formula; symmetry; system; method; remark; maximum zone-center phonon frequency (no LO-TO splitting) [cm-1]
In2GaN2As; P3m1; same cell size and shape as In2AlN2As; r²SCAN; without LO-TO splitting; 629
InAlN2; P-4m2; P = 1.5 GPa; PBEsol; without LO-TO splitting; 636
LaPdGe2Sn; I4mm; -; PBEsol; without LO-TO splitting; 232
Ir5Pt; Cmmm; (001) biaxial strain, ε = +1%; r²SCAN; without LO-TO splitting; 194
ScRhCuSi; F-43m; -; HSE06; without LO-TO splitting; 287
TiSi4C5; I-4; -; PET-OMAD-S+D3(BJ) (machine-learned potential); without LO-TO splitting; 815
CaAuInGa; C2/m; P = 4.5 GPa; PET-OMat-S (machine-learned potential); without LO-TO splitting; 210
InGa4AlAs6; P3m1; -; GFN1-xTB (tight binding); without LO-TO splitting; 338